Calculated properties

gamma-AlTi (space group No. 123) was studied in the RPA on formation and cohesion (on r²SCAN's orbitals), where its cohesive energy in the random-phase approximation equals 4.32 eV per atom. In the lab, AlTi (L1_0, P4/mmm) shows a cohesive energy of 4.51 eV per atom.